When the point defect Arᵢ in alpha-SnO (P4/nmm, tetragonal) is calculated with r2SCAN+rVV10 with HSE06 band edges (remark: a lower state may be missing; this method missed its lab check), the only thermodynamically stable charge state is 0.00 e. We ran hybrid DFT (HSE06) on In on Ga's site in CuAu-ordered GaAlAs2 (P-4m2) (an ordered alloy) and found that its only thermodynamically stable charge state is 0.00 e. We ran hybrid DFT (HSE06) on the point defect Mg_{Zn} in zinc blende ZnSe and found that its only thermodynamically stable charge state is 0.00 e. When the point defect Kᵢ in 4H-SiC (P6₃mc, hexagonal) is calculated with hybrid DFT (HSE06) (remark: the carriers may be the host's own; a lower state may be missing; a further charge may be stable; this method missed its lab check), the only thermodynamically stable charge state is 1 e. We ran DD-RSH-CAM on the point defect Oᵢ in zinc blende InAs (F-43m, cubic) (remark: a further charge may be stable; a lower state may be missing; this method missed its lab check) and found that its only thermodynamically stable charge state is 0.00 e. When the point defect Kᵢ in α-GeTe is calculated with r2SCAN+rVV10 with HSE06 band edges (remark: the carriers may be the host's own; a lower state may be missing; the guest may have taken a host atom's site; a further charge may be stable; this method missed its lab check), the only thermodynamically stable charge state is 1 e. We ran r2SCAN with HSE06 band edges on B on Ga's site in zinc-blende GaP (F-43m) and found that its only thermodynamically stable charge state is 0.00 e. When the point defect Ag_{Cu} in Cu₂O (Pn-3m, cubic) is calculated with hybrid DFT (HSE06), the only thermodynamically stable charge state is 0.00 e. When the point defect Arᵢ in Ge-I is calculated with r2SCAN with HSE06 band edges (remark: a lower state may be missing; this method missed its lab check), the only thermodynamically stable charge state is 0.00 e. When the point defect W_{Sb} in rhombohedral Sb₂Te₃ (R-3m, rhombohedral) is calculated with r2SCAN+rVV10 with HSE06 band edges (remark: a further charge may be stable; this method missed its lab check), the only thermodynamically stable charge state is 0.00 e. We ran DD-RSH-CAM on the point defect P_{Sb} in zinc blende InSb (F-43m, cubic) (remark: this method missed its lab check) and found that its only thermodynamically stable charge state is 0.00 e. We ran hybrid DFT (HSE06) on the point defect C_{Ge} in zinc blende Ge₀.₅Si₀.₅ and found that its only thermodynamically stable charge state is 0.00 e.